GW (G0W0@r2SCAN) predicts that HgSe (#5) has a calculated band gap of 1.24 eV. Measurements on HgSe (F-43m) find a band gap of 0.0 eV (zero-gap material).

HISS+SOC gives the (010) surface of Au2ZnAl2 (Pmmn) (6.5 Å film) a calculated band gap of 0.00 eV.